First-principles data

Q: What does r2SCAN give for Oᵢ–S_{Si} in silicon (spin state with total moment 1 μB for defect charge +1 and 0 μB for defect charge 0, metastable form of the defect at charge 0) (remark: such barriers missed their lab check, and real ones can be far lower)?
A: The E_b (Marcus), electron capture, q = +1 is 0.01 eV and the nonradiative hole capture barrier in the Marcus approximation, charge state 0 before capture is 1.78 eV.

Task: estimate the PBE0-D4//rev-vdW-DF2 result for the sublimation 1/2 In2(C7H16NO2)2(Me)4(s) → InC9H22NO2(g) (C7H16NO2 has SMILES COCCNCC(C)(C)[O-]) (hypothetical molecular crystal isostructural with its aluminum counterpart, space group P1̄, 2 formula units per primitive cell) (remark: the same calculation in rev-vdW-DF2 missed its lab check on differences between like compounds).
Answer: sublimation energy excluding zero-point and thermal contributions 132.0 kJ mol⁻¹ and estimated sublimation enthalpy ΔH_sub at 298 K (static ΔE_sub − 2RT) 127.0 kJ mol⁻¹

Task: estimate the PBEsol result for the anatase polymorph of TiO₂ doped substitutionally with 1 Pb (for Ti) and interstitially with 2 H per 16 formula units (relaxed to zero stress, lowest-energy configuration sampled, SG C2, axes as in ideal anatase, a ≤ b) (remark: the same calculation in PBEsol on the r2SCAN+rVV10 structure missed its lab check).
Answer: optical dielectric constant ε_opt (E ∥ a) 6.49, ε^∞_bb 6.49 and high-frequency relative permittivity parallel to the c axis 6.10

Task: estimate the G0W0@ωB97X-D3(BJ)//ωB97X-D3(BJ) result for gaseous AuMe(PMe3) (name: methyl(trimethylphosphine)gold) (remark: not checked against measurements).
Answer: ionization energy of occupied level 1, counted from the highest, degenerate levels grouped 8.2 eV, ionization energy of occupied level 2, counted from the highest, degenerate levels grouped 9.2 eV, ionization energy of occupied level 3, counted from the highest, degenerate levels grouped 9.9 eV, ionization energy of occupied level 4, counted from the highest, degenerate levels grouped 10.0 eV, ionization energy of occupied level 5, counted from the highest, degenerate levels grouped 12.5 eV and ionization energy of occupied level 6, counted from the highest, degenerate levels grouped 12.7 eV

Task: estimate the HSE06 result for Mn on Si's site in Si2N2O (space group Cmc21) (charge 0, spin 3/2, about C1 symmetry, nucleus: O with 1 Si at 1.62 Å and 1 Mn at 1.77 Å, 1.77 Å from the atom with the most spin).
Answer: principal component of A(¹⁷O) with the smallest absolute value 0.12 MHz, intermediate-magnitude principal value of the ¹⁷O hyperfine tensor -3.72 MHz, oxygen-17 hyperfine interaction tensor eigenvalue farthest from zero -15.5 MHz and core-polarisation term of the isotropic ¹⁷O HFCC 3.35 MHz

Task: estimate the RPBE-D3(0) on r²SCAN+rVV10 geometries result for one P atom on free-standing monolayer 1H-MoS₂ with O in place of one S of the upper face (remark: r2SCAN+rVV10 missed the one such barrier measured; bonds of the sheet break open; partly strain, at r2SCAN+rVV10's lattice constant).
Answer: energy at the permeation saddle point (free-atom limit taken as zero) 2.59 eV and transition-state energy for passing through, relative to an adatom on the pristine sheet 3.46 eV

Q: What does LAK on r²SCAN geometries give for an O atom (neighbours Ga at 1.88 Å (which has 5 O), Ga at 1.88 Å (5 O), Ga at 1.93 Å (5 O); 3.79 Å from the defect) at interstitial H (charge -1; as H on metal; nearest metals Ga at 1.6 Å, Ga at 2.1 Å, Ga at 2.5 Å, Ga at 3.0 Å and Ga at 3.7 Å) in amorphous Ga-Zn oxide (Ga:Zn = 5:1) (remark: such values missed their lab check; a learned potential made the glass; usually not the lowest form at this charge; includes a lasting rearrangement of the glass)?
A: The ¹⁷O quadrupole coupling C_Q (eQV_zz/h) is 4.13 MHz and the η (EFG) is 0.36.

Q: What does r²SCAN+rVV10 give for S/NiSi(010) (coverage 0.9 atoms nm⁻², clean starting surface, Pnma cell with b shortest) (in-plane supercell area: 1.13 nm2) (remark: a rebuilt layer, which a real surface needn't reach; the starting surface has a lower form)?
A: The mean Bader charge before modification of surface Ni bonded to 1 S of the added atoms is -0.28 e, the post-modification mean Bader charge of surface Ni bound to 1 added S is -0.32 e, the initial mean bond distance to back-bonded Si neighbors, intact bonds, for surface Ni that takes up 1 added S is 2.323 angstrom and the mean interatomic distance along intact Ni–Si back bonds in the modified surface, for surface Ni binding 1 added S is 2.278 angstrom.

Q: What does r2SCAN give for a Ga atom (bonded to 5 O; to 6 O without the defect; 3.60 Å from the defect) at interstitial H (charge -1; as H on metal; nearest metals In at 1.7 Å, In at 2.3 Å, Ga at 3.0 Å, In at 3.1 Å and Ga at 3.1 Å) in indium gallium oxide (amorphous, 1 In per 2 Ga) (remark: not checked against measurements; a learned potential made the glass; usually not the lowest form at this charge; without the cell's charged background, about 0.2 eV higher per unit of positive charge; with the core hole its sign may differ)?
A: The Ga 1s binding energy shift without final-state effects, relative to the Ga average in the defect-free film is -0.16 eV and the initial-state chemical shift of the Ga 1s XPS binding energy from the same atom's defect-free value is -0.11 eV.

Q: What does HSE06 give for Zn-site vanadium in sphalerite (zinc sulfide)?
A: The d_min(V–S), q = +1 is 2.31 angstrom, the off-centre displacement of the V atom at charge +1 is 0.04 angstrom, the d_min(V–S), q = 0 is 2.39 angstrom and the off-centre displacement of the V atom at charge 0 is 0.12 angstrom.

Q: What does HSE06 on r²SCAN geometries give for an O atom (bonded to 1 In, 1 Ga and 1 Zn; 3.06 Å from the defect) at interstitial H (charge -1; as H on metal; nearest metals In at 1.8 Å, In at 1.9 Å, In at 2.8 Å, Ga at 3.1 Å and In at 3.5 Å) in amorphous phase of In-Ga-Zn-O with 5:1:6 cation stoichiometry (remark: such values missed their lab check; a learned potential made the glass; usually not the lowest form at this charge; includes a lasting rearrangement of the glass)?
A: The ¹⁷O quadrupole coupling C_Q (eQV_zz/h) is 5.95 MHz.

Task: estimate the r²SCAN with HSE06 band edges result for the point defect Re_{Ga} in CuAu-ordered AlGaAs₂ (space group P4̄m2) (chemically ordered alloy) (remark: spin-orbit coupling matters here, and is left out; less sure for a partly filled d or f shell; a charge may not be stable).
Answer: (+/2+) thermodynamic transition level above the valence band edge 0.13 eV, (+/2+) thermodynamic transition level below the conduction band edge 1.72 eV, (-/0) thermodynamic transition level above the valence band edge 1.76 eV and (-/0) thermodynamic transition level below the conduction band edge 0.09 eV

Q: What does RPBE on r²SCAN geometries give for the point defect Rh_{Ti} in titanium carbide (space group Fm3̄m) (remark: not checked against measurements)?
A: The heat of solution of rhodium (references: bulk Rh and bulk Ti) is 3.60 eV.

Q: What does optB88-vdW on rev-vdW-DF2 geometries give for an ordered monolayer of the thiol C7H8S (R-SH → RS* + ½ H2, R = benzyl) on pristine (111) facet of Pt (coverage 4.28 molecules nm⁻², 2 per surface cell) (remark: not checked against measurements)?
A: The reaction energy per molecule relative to the uncoated surface and gas-phase molecules (negative = favorable) is -1.96 eV.

Q: What does r²SCAN ΔSCF on r²SCAN+rVV10 geometries give for an N atom (in a molecule with no bond to the surface; bonded to 2 C and Si) of intact adsorbed trimethyl(pyrrolidino)silane on H/Ru(0001) (1 ML, fcc hollow) (coverage 0.99 × 10¹⁴ cm⁻²) (remark: its lab check passed, but had no case like this; the hole is probably overscreened in this small cell)?
A: The binding energy of the N 1s photoemission line (zero at the Fermi level, calibrated using one measured line) is 397.53 eV.

Q: What does rev-vdW-DF2 give for Re_6 cluster supported on a MoSe₂ monolayer (most stable cluster geometry obtained, surface reaction not included) (remark: the same calculation in r2SCAN+rVV10 missed its lab check; rests on an intact structure that is metastable against reacting with the surface)?
A: The E_b = [n E_adatom/slab − E_cluster/slab − (n − 1) E_slab]/n is 3.55 eV, the energy required to detach a single atom from the cluster onto the bare surface as an isolated adatom is 5.24 eV, the energy to split into supported clusters of 4 and 2 atoms is 6.23 eV and the energy to split into supported clusters of 3 and 3 atoms is 6.44 eV.